| compound | space group | theory | lowest optical phonon at the zone centre (negative if imaginary) [cm⁻¹] |
|---|---|---|---|
| trigonal Sn2Ge5Si5 | No. 156 | LDA | 39.70 |